DFT results

hexagonal MnNi<sub>5</sub> [P-6m2, #187] by revTPSS -> net moment 0.93 μB/atom
orthorhombic LaCo<sub>4</sub>Ga [Cmmm, #65] by PBEsol+DMFT -> largest lasting moment of a d shell in the paramagnet 0.853 μB, largest instantaneous moment of a d shell 1.616 μB, mass enhancement of the quasiparticles 2.542
trigonal Sn<sub>2</sub>PtSe<sub>6</sub> [P-31m, #162], +1.5% biaxial strain in the (0001) plane by DFT-LDA -> volume 23.5 Å³/atom
tetragonal TiNbWAl [P4mm, #99] by HISS+SOC -> elastic Debye temperature 405.0 K